We ran r²SCAN+rVV10 on a (01-15)-oriented surface of copper selenide Cu3Se4 [R-3m] and found that its surface energy is 0.47 J/m².

When a (110)-oriented surface of intermetallic Pd5Au2In2 [Cmcm] is calculated with DFT-r2SCAN, the surface energy is 1.36 J/m².

We ran DFT-r2SCAN on a (10-12)-oriented surface of D88 Ti5Si3 and found that its surface energy is 2.14 J/m².

We ran DFT-r2SCAN on the (101) surface of BaAu2Ge2 [I4/mmm] and found that its surface energy is 0.69 J/m².

When a (111)-oriented surface of calcium lead selenide CaPb4Se5 [P4/nmm] is calculated with r²SCAN+rVV10, the surface energy is 0.41 J/m².

When a (130)-oriented surface of intermetallic Ca2Cu3Zn8Al6 [Cmcm] is calculated with DFT-r2SCAN, the surface energy is 1.15 J/m².

We ran r²SCAN+U on the (010) surface of Bi2MnTiO6 [P21] (remark: may be polar) and found that its surface energy is 0.99 J/m².

We ran DFT-r2SCAN on a (101)-oriented surface of barium zinc iodide BaZnI4 [P21/c] and found that its surface energy is 0.06 J/m².